DFT results

ωB97M(2)//PBE0-D3(BJ) run on gas-phase reaction WCl3(OH)3 → WCl2(OH)3 + Cl finished: BDE at 298 K = 242.3 kJ/mol
rev-vdW-DF2 run on hydroxylated m-HfO2(-111) with 2.3 terminal and 2.3 bridging OH groups per nm², band of the Hf-Cl stretch of Cl bonded to Hf (one mode per cell) at the reacting site before the step (O)2HfCl2* + H2O → (O)2HfCl(OH)* + HCl (earlier: HfCl4 binds at O-H and loses Cl as HCl, then the grafted group loses Cl as HCl to another O-H), in-plane cell area of 1.3 nm² (remark: not checked against measurements) finished: IR band intensity per simulation cell (electric field along the surface normal) = 8.4 km/mol